Simulation summary

r2SCAN+rVV10 gives InGe2SbTe5 [P3m1, no. 156] an average Bader charge of In of 0.81 e, an average Bader charge of Ge of 0.37 e, an average Bader charge of Sb of 0.55 e and an average Bader charge of Te of -0.42 e.